transition-state theory on rev-vdW-DF2//r2SCAN+rVV10 gives the reaction RuO3(OH)* + H2 → (RuO3(OH)·H2)* (with its H-H bond parted) on disordered RuO2 layer on Ru(0001), with 3.8 OH per nm² (a model of ruthenium's native oxide), carrying the product of O-H* + RuO4 → O-RuO3(OH)* (1.57 nm² supercell, gas pressure 10 Pa) (remark: not checked against measurements; its electronic state is in doubt; one patch of a glass that a learned potential made; the reference surface relaxed to a lower form; the surface rearranged as it relaxed) a log10(r_net / s⁻¹) per site at 150 °C, competing reactions neglected of -8.2, a log10(r_net / s⁻¹) per site at 250 °C, competing reactions neglected of -6.2, a log10(r_net / s⁻¹) per site at 350 °C, competing reactions neglected of -4.8 and a log10(r_net / s⁻¹) per site at 450 °C, competing reactions neglected of -3.8. optB88-vdW//r2SCAN+rVV10 gives the reaction N-H* + Mo(PhEt)2 → N-Mo(PhEt)(PhEt·H)* (Mo(PhEt)2 = bis(ethylbenzene)molybdenum) on amorphous Si2N2O (1.7 NH2/nm², 3.4 OH/nm², 3.4 NH/nm²) (supercell area of 1.18 nm²) (remark: not checked against measurements; its edge-sharing tetrahedra may be unusually reactive; one patch of a glass that a learned potential made; the slab has a lower form) a ΔE_rxn (separated reactants → adsorbed products) of 0.43 eV. transition-state theory on rev-vdW-DF2//r2SCAN+rVV10 gives the reaction O-H* + MoO2Cl2 → O-MoO2Cl* + HCl at a full inhibitor layer of (dimethylamino)trimethylsilane (bound by SiMe3(NMe2) + H* → SiC3H9* + C2H7N; 2.3 per nm²) on hydroxylated rutile SnO2(110) surface, terminal OH density 4.7 nm⁻² and bridging OH density 4.7 nm⁻² (1.29 nm² supercell, gas pressure 10 Pa) (remark: not checked against measurements; from a constrained structure, not a true saddle; sensitive to the slab's thickness; the products lie above the transition state; with estimated vibrations) an Arrhenius activation energy referenced to the adsorbed state at 400 °C of 0.75 eV, a common logarithm of the forward reaction rate coefficient (per second, from the adsorbed state) at 400 °C of 6.8 and a lg of the reactive collision probability at the surface at 400 °C of -10.1. transition-state theory on rev-vdW-DF2//r2SCAN+rVV10 predicts that the reaction Ru(tmm)(CO)3 → Ru(tmm)(CO)3* (between the inhibitors; Ru(tmm)(CO)3 = tricarbonyl(trimethylenemethane)ruthenium) at a full inhibitor layer of bis(dimethylamino)dimethylsilane (bound by SiMe2(NMe2)2 → SiC6H17N2* + ½ H2; 2.0 per nm²) on bare Mo(110) slab (1.54 nm² supercell, gas pressure 10 Pa) (remark: not checked against measurements; from a constrained structure, not a true saddle; the inhibitors move aside, over an unknown barrier; the top may be a constrained point on the way into the layer; with estimated vibrations) has a common logarithm of the forward reaction rate coefficient (per second, from the adsorbed state) at 250 °C of 10.1. transition-state theory on HSE06-D3(BJ)//r2SCAN+rVV10 gives the reaction Cl* + MoO2Cl2 → MoO2Cl3* (bound by one of its O in the place of that Cl) on (-111) facet of monoclinic HfO2 bearing 2.3 terminal and 6.9 bridging chlorine atoms per square nanometer (1.31 nm² supercell, gas pressure 10 Pa) (remark: r2SCAN+rVV10 missed its lab check on sticking probabilities; includes the strain of a crowded layer; the product can fall back, so it assumes a further step that takes 1 s) a log10(r_net / s⁻¹) per site at 150 °C, competing reactions neglected of -7.2, a log10(r_net / s⁻¹) per site at 250 °C, competing reactions neglected of -8.4, a log10(r_net / s⁻¹) per site at 350 °C, competing reactions neglected of -9.2 and a log10(r_net / s⁻¹) per site at 450 °C, competing reactions neglected of -9.7. transition-state theory on optB88-vdW//r2SCAN+rVV10 predicts that dicarbonyl(methylcyclopentadienyl)(nitrosyl)molybdenum adsorbed on a full inhibitor layer of (dimethylamino)trimethylsilane (bound by SiMe3(NMe2) + H* → SiC3H9* + C2H7N; 2.8 per nm²) on amorphous SiO2 surface bearing 4.1 OH groups per nm² (supercell area of 1.45 nm²) (remark: not checked against measurements; one patch of a glass that a learned potential made; the slab has a lower form; with estimated vibrations) has a log10(k_des/s⁻¹) for molecular desorption at 150 °C of 10.1, a log10(k_des/s⁻¹) for molecular desorption at 250 °C of 11.6 and a log10(k_des/s⁻¹) for molecular desorption at 350 °C of 12.6. optB88-vdW//r2SCAN+rVV10 predicts that the reaction [C5H14NSi]* + Hf(OiPr)4 → OiPr* + [C5H14NSi]Hf(OiPr)3* (Hf(OiPr)4 = tetraisopropoxohafnium) at a full inhibitor layer of (dimethylamino)trimethylsilane (bound by SiMe3(NMe2) → SiC5H14N* + ½ H2; 1.9 per nm²) on bare Ru(0001) slab (supercell area of 1.57 nm²) (remark: not checked against measurements; an unconfirmed saddle) has an activation energy from the adsorbed state of 2.25 eV. r2SCAN+rVV10 gives the reaction Ge-H* + MoF6 → Ge-MoF5* + HF on H-terminated Ge(100)-(2×1), one H per surface dimer atom (supercell area of 1.28 nm²) (remark: this method missed its lab check on barriers; an electron probably moves on adsorption; the path was followed in a higher electronic state) an activation energy from the adsorbed state of 1.45 eV. r2SCAN+rVV10 predicts that the reaction Hf(NMe2)4 → C8H23HfN4* + H* (by C-H scission; Hf(NMe2)4 = tetrakis(dimethylamido)hafnium) at a full inhibitor layer of 1-hexene (bound by BuCHCH2 → C6H11* + ½ H2; 3.4 per nm²), less one molecule per cell, on bare W(110) slab (supercell area of 1.48 nm²) (remark: not checked against measurements) has an apparent barrier (transition state vs. separated reactants) of -0.02 eV, an activation energy from the adsorbed state of 0.92 eV, a change in transition-state energy on inhibition, inhibited minus uninhibited, most favourable site on each surface of 3.60 eV and a ΔE_rxn (separated reactants → adsorbed products) of -0.72 eV. transition-state theory on r2SCAN+rVV10 gives bis(ethylcyclopentadienyl)ruthenium adsorbed on a full inhibitor layer of CF3C2H4SH (bound by CF3C2H4SH → C3H4SF3* + ½ H2; 5.6 per nm²), less one molecule per cell, on bare TiN(100) surface (1.78 nm² supercell, gas pressure 10 Pa) (remark: not checked against measurements; with estimated vibrations) a log10 of the equilibrium site occupancy (fraction of sites) by the intact molecule at 250 °C, neglecting reactions of -8.3. transition-state theory on r2SCAN+rVV10 predicts that H2 adsorbed on β-Si3N4(0001) with 6.0 OH and 6.0 NH per nm², carrying the product of Mo(cht)(CO)3 → Mo(cht)(CO)2* + CO (1.50 nm² supercell, gas pressure 10 Pa) (remark: not checked against measurements; the precursor's own reaction is doubtful; the slab has a lower form) has a log10 of the equilibrium site occupancy (fraction of sites) by the intact molecule at 250 °C, neglecting reactions of -7.7. transition-state theory on r2SCAN+rVV10 gives the reaction O-H* + Mo(C6H6)2 → O-Mo(C6H6)(C6H6·H)* on wurtzite CoO(0001) with 5.7 bridging OH per nm² (a model of cobalt's native oxide) (1.40 nm² cell, gas at 10 Pa) (remark: this method missed its lab check on sticking probabilities; a lower path may exist; with estimated vibrations) a log10 of the attempt frequency for reaction from the adsorbed state in s⁻¹ at 250 °C of 12.9 and a common logarithm of the forward reaction rate coefficient (per second, from the adsorbed state) at 250 °C of -2.1. r2SCAN+rVV10 predicts that the reaction Ru(C5H5)(CO)2* + H2 → RuH(CO)2* + CpH on a-Ta2O5 with 4.7 OH nm⁻², bearing O-Ru(C5H5)(CO)2* from O-H* + CpRu(CO)2Et → O-Ru(C5H5)(CO)2* + C2H6 (supercell area of 1.27 nm²) (remark: not checked against measurements; one patch of a glass that a learned potential made; the slab has a lower form) has a ΔE, separated reactants → separated products of 1.00 eV. r2SCAN+rVV10 gives tetrakis(dimethylamido)hafnium adsorbed on a full inhibitor layer of 3-hexyne (bound by hexyne → C6H9* + ½ H2; 3.2 per nm²) on bare cubic TaN(100), distorted (1.54 nm² cell) (remark: not checked against measurements; its electronic state is in doubt; the ideal slab's distortion is peculiar to this cell) an energy of molecular adsorption, with negative values meaning bound of -0.81 eV. optB88-vdW//r2SCAN+rVV10 predicts that the reaction Ge-H* + Si3H8 → Ge-SiH2(SiH3)* + SiH4 on Si0.5Ge0.5(100)-(2×1), with one H on each dimer atom (1.22 nm² cell) (remark: r2SCAN+rVV10 missed its lab check on barriers; one random arrangement of the alloy) has an activation energy from the adsorbed state of 1.88 eV and an apparent barrier (transition state vs. separated reactants) of 1.28 eV. HSE06-D3(BJ)//r2SCAN+rVV10 predicts that the reaction O-[C4H12NSi]* + HfCl4 → O-HfCl3* + [C4H12NSi]Cl at a full inhibitor layer of bis(dimethylamino)dimethylsilane (bound by SiMe2(NMe2)2 + H* → SiC4H12N* + C2H7N; 2.0 per nm²) on amorphous MoO3 slab with a surface OH density of 4.1 per nm², modeling the native oxide on molybdenum (supercell area of 1.46 nm²) (remark: not checked against measurements; an unconfirmed saddle; one patch of a glass that a learned potential made) has an apparent barrier (transition state vs. separated reactants) of 0.20 eV and an activation energy from the adsorbed state of 1.13 eV.